DFT results

MoWC (space group P-3m1, #164) / DFT-PBEsol / K0: 309 GPa
InAlB2P4 (space group Pmm2) / DFT-PBEsol / K0: 108 GPa
Sn3SrSe4 (space group Pm-3m, #221) / PET-OMAD-S (machine-learned potential) / K0: 45 GPa
Cs2GeP2 (space group Ibam, #72) / PET-MAD-S 1.6 (machine-learned potential) / K0: 20 GPa
PtZrSSe3 (space group Pm, #6) / rVV10 / K0: 40 GPa
LaInS2 (space group R-3m) / PET-OMAD-S (machine-learned potential) / K0: 58 GPa
CdCsP (space group P63/mmc, #194) / DFT-PBEsol / K0: 32 GPa
Sn2CdCaO6 (space group Imm2, #44) / SevenNet-0+D3(BJ) (machine-learned potential) / K0: 158 GPa
Be4HgSe4Te (space group Imm2, #44) / DFT-PBEsol / K0: 69 GPa
AlGa5In2As8 (space group P3m1, #156) / PET-MAD-S 1.6 (machine-learned potential) / K0: 62 GPa
VHgCdO4 (space group Cm, #8) / PET-OMat-S (machine-learned potential) / K0: 94 GPa
Ba4As (space group Pm-3m, #221) / SevenNet-0 (machine-learned potential) / K0: 42 GPa
Zn2CdMgS4 (space group P3m1, #156) / PET-OMat-S+D3(BJ) (machine-learned potential) / K0: 66 GPa
IrNaS2 (space group R-3m, #166) / PET-MAD-S 1.6+D3(BJ) (machine-learned potential) / K0: 75 GPa
CdCu2GeSe3S (space group P1, #1) / DFT-PBEsol / K0: 68 GPa
MoTi3 (space group Cmmm, #65) / PET-OMAD-S (machine-learned potential) / K0: 125 GPa
Sc2Rb2F4Br3Cl (space group I4mm, #107) / DFT-PBEsol / K0: 42 GPa
LiZr5 (space group P4/mmm, #123) / MACE-MPA-0 (machine-learned potential) / K0: 53 GPa
Mg3CdSeTe3 (space group P3m1, #156) / PET-MAD-S 1.6 (machine-learned potential) / K0: 38 GPa
Mo2Nb3HfN6 (space group P3m1, #156) / PET-OMAD-S (machine-learned potential) / K0: 299 GPa
ZnHgSSe (space group P63mc, #186) / DFT-PBEsol / K0: 62 GPa
Ta2PtAl3 (space group R-3m) / DFT-PBEsol / K0: 192 GPa
Al2AuNb (space group P4/mmm, #123) / MACE-MPA-0 (machine-learned potential) / K0: 156 GPa
NiPt2Au9 (space group C2/m) / DFT-PBEsol / K0: 194 GPa
Zr6PtBiSb (space group P-6) / DFT-PBEsol / K0: 124 GPa
V3Ti2CN4 (space group P-6m2, #187) / PET-OMat-S (machine-learned potential) / K0: 302 GPa
CaYPt2 (space group P4/mmm) / DFT-HSE06 / K0: 80 GPa
PbCd2SiPAs3 (space group P1, #1) / DFT-PBEsol / K0: 59 GPa
WCd3N4 (space group I-42m, #121) / PET-MAD-S 1.6 (machine-learned potential) / K0: 121 GPa
HgZn2Te3 (space group C2221) / Stillinger-Weber (force field) / K0: 50 GPa
In3Sc2Ca (space group P4/mmm, #123) / PET-MAD-S 1.6 (machine-learned potential) / K0: 54 GPa
MgTe (space group Fm-3m) / DFT-PBEsol / K0: 50 GPa